ScSb₃Te₆, ultrathin sheet; PBE (remark: doubtful); ionization potential 5.24 eV
Ge₂BiSb₃Te₈, ultrathin sheet, ε_biax = +0.75% in plane; PBE (remark: doubtful); ionization potential 4.61 eV